Computed values

With r2SCAN, we obtain for the (110) surface of SrCuMnSe3 [Cmcm] (3.7 Å film) a theoretical electronic band gap of 0.27 eV.
With rev-vdW-DF2, we obtain for a Bi-on-Ge substitution (Bi$_{\mathrm{Ge}}$) in L12 Fe$_{3}$Ge (substituted fraction x = 1/8) (remark: doubtful: it includes the strain energy of another functional's geometry) an energy of substitution of 2.67 eV.